Calculated properties

crystal & system & method & remark & result \\
\hline
stack of α-In2Se3-type Ga2Se3 (fourfold side up), α-In2Se3-type Ga2Se3 (fourfold side up) and α-In2Se3-type Ga2Se3 (fourfold side down) (bottom to top) in AcBbA BaCcB CaAbC stacking & bottom-up stacking notation, uppercase anions & optB86b-vdW & not checked against measurements; rough, as the gap is nearly or fully closed & difference in mean electrostatic potential at the atomic sites (layer 2 minus layer 1, counted from the bottom) 839.9 mV; difference in mean electrostatic potential at the atomic sites (layer 3 minus layer 2, counted from the bottom) -126.1 mV \\
a 5-layer stack of H-MoTe2 in AbA BcB AbA BcB AbA stacking & sites lettered from the bottom, anions in capitals & rev-vdW-DF2 & not checked against measurements & difference in mean electrostatic potential at the atomic sites (layer 2 minus layer 1, counted from the bottom) -43.5 mV; difference in mean electrostatic potential at the atomic sites (layer 3 minus layer 2, counted from the bottom) 51.1 mV; difference in mean electrostatic potential at the atomic sites (layer 4 minus layer 3, counted from the bottom) -51.1 mV; difference in mean electrostatic potential at the atomic sites (layer 5 minus layer 4, counted from the bottom) 43.5 mV \\
5-layer stack of BN in Ab Ca Bc Ca Ac stacking & bottom-up stacking notation, uppercase anions & HSE06 on r2SCAN+rVV10 geometries & not checked against measurements & difference in mean electrostatic potential at the atomic sites (layer 2 minus layer 1, counted from the bottom) -91.3 mV; difference in mean electrostatic potential at the atomic sites (layer 3 minus layer 2, counted from the bottom) -113.5 mV; difference in mean electrostatic potential at the atomic sites (layer 4 minus layer 3, counted from the bottom) 112.2 mV; difference in mean electrostatic potential at the atomic sites (layer 5 minus layer 4, counted from the bottom) -19.0 mV \\
few-layer WS$_2$ (5 layers, AbA BcB AbA BaB AbA stacking order) & bottom-up stacking notation, uppercase anions & HSE06 on r2SCAN+rVV10 geometries & not checked against measurements & difference in mean electrostatic potential at the atomic sites (layer 2 minus layer 1, counted from the bottom) -41.5 mV; difference in mean electrostatic potential at the atomic sites (layer 3 minus layer 2, counted from the bottom) 48.9 mV; difference in mean electrostatic potential at the atomic sites (layer 4 minus layer 3, counted from the bottom) -0.4 mV; difference in mean electrostatic potential at the atomic sites (layer 5 minus layer 4, counted from the bottom) -6.2 mV \\
3-layer stack of MoSi2N4 in AbBcBbA BaAcAaB AbBcBbA stacking & bottom-up stacking notation, uppercase anions & optB86b-vdW & not checked against measurements & difference in mean electrostatic potential at the atomic sites (layer 2 minus layer 1, counted from the bottom) 5.2 mV; difference in mean electrostatic potential at the atomic sites (layer 3 minus layer 2, counted from the bottom) -5.2 mV \\
5-layer stack of MoS2 in AbA BcB CaC BcB CaC stacking & bottom-up stacking notation, uppercase anions & LDA & not checked against measurements & difference in mean electrostatic potential at the atomic sites (layer 2 minus layer 1, counted from the bottom) -68.8 mV; difference in mean electrostatic potential at the atomic sites (layer 3 minus layer 2, counted from the bottom) -80.4 mV; difference in mean electrostatic potential at the atomic sites (layer 4 minus layer 3, counted from the bottom) 78.7 mV; difference in mean electrostatic potential at the atomic sites (layer 5 minus layer 4, counted from the bottom) -95.0 mV \\
5-layer stack of GaSe in AbbA CaaC AbbA CaaC AbbA stacking & bottom-up stacking notation, uppercase anions & optB86b-vdW & not checked against measurements & difference in mean electrostatic potential at the atomic sites (layer 2 minus layer 1, counted from the bottom) 35.6 mV; difference in mean electrostatic potential at the atomic sites (layer 3 minus layer 2, counted from the bottom) -24.0 mV; difference in mean electrostatic potential at the atomic sites (layer 4 minus layer 3, counted from the bottom) 24.1 mV; difference in mean electrostatic potential at the atomic sites (layer 5 minus layer 4, counted from the bottom) -35.6 mV \\
a 5-layer stack of WSe2 in AbA CaC AbA BaB AbA stacking & sites lettered from the bottom, anions in capitals & HSE06 on r2SCAN+rVV10 geometries & not checked against measurements & difference in mean electrostatic potential at the atomic sites (layer 2 minus layer 1, counted from the bottom) 51.0 mV; difference in mean electrostatic potential at the atomic sites (layer 3 minus layer 2, counted from the bottom) -44.2 mV; difference in mean electrostatic potential at the atomic sites (layer 4 minus layer 3, counted from the bottom) -0.8 mV; difference in mean electrostatic potential at the atomic sites (layer 5 minus layer 4, counted from the bottom) -7.5 mV \\
van der Waals stack of 3 MoSe$_2$ monolayers in an AbA–CaC–AbA arrangement & bottom-up stacking notation, uppercase anions & rev-vdW-DF2 with spin-orbit coupling & not checked against measurements & difference in mean electrostatic potential at the atomic sites (layer 2 minus layer 1, counted from the bottom) 60.7 mV; difference in mean electrostatic potential at the atomic sites (layer 3 minus layer 2, counted from the bottom) -60.7 mV \\
stack of α-In2Se3 (fourfold side down), α-In2Se3 (fourfold side down) and α-In2Se3 (fourfold side up) (bottom to top) in AbBcA BaAcB AcBbA stacking & bottom-up stacking notation, uppercase anions & optB86b-vdW & not checked against measurements; rough, as the gap is nearly or fully closed & difference in mean electrostatic potential at the atomic sites (layer 2 minus layer 1, counted from the bottom) -769.8 mV; difference in mean electrostatic potential at the atomic sites (layer 3 minus layer 2, counted from the bottom) 86.5 mV \\
6-layer stack of InSe in AbbA BccB CaaC AbbA BccB CaaC stacking & bottom-up stacking notation, uppercase anions & rev-vdW-DF2 & not checked against measurements & difference in mean electrostatic potential at the atomic sites (layer 2 minus layer 1, counted from the bottom) 14.7 mV; difference in mean electrostatic potential at the atomic sites (layer 3 minus layer 2, counted from the bottom) -0.9 mV; difference in mean electrostatic potential at the atomic sites (layer 4 minus layer 3, counted from the bottom) -4.1 mV; difference in mean electrostatic potential at the atomic sites (layer 5 minus layer 4, counted from the bottom) -8.7 mV; difference in mean electrostatic potential at the atomic sites (layer 6 minus layer 5, counted from the bottom) -28.7 mV \\
3-layer stack of WSi2N4 in AbBcBbA CaAbAaC AcCbCcA stacking & bottom-up stacking notation, uppercase anions & LDA & not checked against measurements & difference in mean electrostatic potential at the atomic sites (layer 2 minus layer 1, counted from the bottom) -129.9 mV; difference in mean electrostatic potential at the atomic sites (layer 3 minus layer 2, counted from the bottom) -4.4 mV \\
stack of α-In2Se3-type In2S3 (fourfold side up), α-In2Se3-type In2S3 (fourfold side down) and α-In2Se3-type In2S3 (fourfold side down) (bottom to top) in AcBbA BaAcB AbBcA stacking & bottom-up stacking notation, uppercase anions & optB86b-vdW & not checked against measurements; rough, as the gap is nearly or fully closed & difference in mean electrostatic potential at the atomic sites (layer 2 minus layer 1, counted from the bottom) 126.6 mV; difference in mean electrostatic potential at the atomic sites (layer 3 minus layer 2, counted from the bottom) -1163.2 mV \\